First-principles data

Sc2GaAl2 (P4/mbm) by DFT-r2SCAN → density of states at the Fermi level 0.49 per eV per atom
MnSb4S7 (C2/m, No. 12) by r2SCAN+rVV10 → K/μ 1.67, v_l 3.67 km/s, shear wave velocity 2.12 km/s, average sound velocity 2.35 km/s, T_Debye 244 K, κ_L,min 0.53 W/m·K